First-principles data

crystal  space group  case  method  result
MnFe6Co  R-3m  (11-26) surface  r²SCAN  surface formation energy 2.52 J m-2
Y$_{5}$AgBi$_{3}$  P6$_{3}$/mcm, hexagonal  -  r²SCAN  crystal density 7.96 g/cm³; E$_{compound}$ − E$_{competing}$ phases 59 meV per atom; atomisation energy per atom 4.14 eV atom⁻¹; electronic DOS g(E$_{F}$) 0.78 per eV per atom
Fe$_{31}$O$_{48}$  R3, rhombohedral  -  r²SCAN+U  formation enthalpy -1.63 eV atom⁻¹
Ti$_{2}$BC  C2/m, monoclinic  -  r²SCAN  bulk modulus K 207 GPa